First-principles data

1. ordered BaIn0.5Ga3.5 (P-4m2): DFT (r2SCAN) real permittivity ε′ at 633 nm 0.29, imaginary part of the dielectric function at 633 nm 26